Calculated properties

Within transition-state theory on optB88-vdW//r2SCAN+rVV10, the reaction MoCl5 → MoCl4* + Cl* at a full inhibitor layer of benzenethiol (bound by PhSH → C6H5* + S* + ½ H2; 2.0 per nm²), less one molecule per cell, on bare W(110) (1.48 nm² cell, gas at 10 Pa) (remark: not checked against measurements; from a constrained structure, not a true saddle; with estimated vibrations) is found to have a log10 of the rate constant of the reverse reaction in s⁻¹ at 400 °C of 8.0 and a log10 γ (γ = reaction probability per collision) at 400 °C of 0.0. the gas-phase reaction Cu(acac)(CNMe) → Cu(acac) + CNMe (CNMe: methyl isocyanide, acac: acetylacetonato) was studied in a collision-limit estimate on r2SCAN-D4//PBE0-D3(BJ) (remark: not checked against measurements), where its log₁₀ of the upper-bound high-pressure-limit rate coefficient in s⁻¹ at 200 °C equals -5.8, its log₁₀ of the upper-bound high-pressure-limit rate coefficient in s⁻¹ at 300 °C equals -1.7 and its log₁₀ of the upper-bound high-pressure-limit rate coefficient in s⁻¹ at 400 °C equals 1.2. Within scalar-relativistic PBE0, the iodine–gold neutral-atom pair in isolation (classical trajectories on the repulsive branch of the lowest potential curve found, at the stated c.m. energy) (remark: not checked against measurements) is found to have a momentum-transfer cross section at 100 eV of 5.78 Å², a momentum-transfer cross section at 300 eV of 3.88 Å², a momentum-transfer cross section at 1000 eV of 2.28 Å² and a momentum-transfer cross section at 3000 eV of 1.27 Å². The etch step (*F)2(*O)3AlF → the surface without it + AlF3(g) (AlF3 leaving; once the site has reacted with 3 HF) on adsorbate-free α-Al₂O₃(0001) (1.37 nm² slab cell) was studied in HSE06-D3(BJ)//r2SCAN+rVV10 (remark: not checked against measurements; other bonds change too), where its E_rxn to the isolated products equals 5.97 eV and its E_des of the gaseous product equals 4.74 eV. The reaction Hf(NEtMe)4 → Hf(NEtMe)3* + NEtMe* (Hf(NEtMe)4 = tetrakis(ethylmethylamido)hafnium) at a full inhibitor layer of 3-hexyne (bound by hexyne → C6H9* + ½ H2; 2.7 per nm²), less one molecule per cell, on Cu(111) (clean surface) (in-plane cell area 1.48 nm²) was studied in rev-vdW-DF2//r2SCAN+rVV10 (remark: not checked against measurements; the inhibitors move aside, over an unknown barrier), where its E_TS relative to the separated reactants equals 1.40 eV, its E_a from the adsorbed state equals 2.30 eV, its shift of the transition-state energy by the inhibitor, inhibited less uninhibited surface, each at its best site equals 2.26 eV and its ΔE_rxn (separated reactants → adsorbed products) equals 0.70 eV. AlHF₂ on the Al/Ir-terminated (110) surface of IrAl was studied in RPBE//rev-vdW-DF2 (remark: the same calculation in rev-vdW-DF2 missed its lab check; a bond is so stretched that an adsorbate may be little more than its pieces), where its adsorption energy, with more negative values meaning stronger binding equals -2.48 eV and its formation energy, ΔE_form, using solid Al, HF gas and H₂ gas as references equals -4.56 eV. Within PBEsol on r2SCAN+rVV10 geometries, a free-standing (001) film of 7 cation layers cut from polar orthorhombic (Pca21) HfO2 (polar axis c, bare, faces named by its polarization as cut) (remark: not checked against measurements) is found to have a ΔE_bulk of the parent phase relative to the m-phase (P21/c) of 60.0 meV per cation. Ti(NH)I₂* → TiI₂* + NH* on N/Ti-terminated TiN(100) was studied in rev-vdW-DF2 (remark: this method missed its lab check; the saddle has no imaginary mode on a rigid slab), where its activation energy from the adsorbed reactant equals 2.61 eV.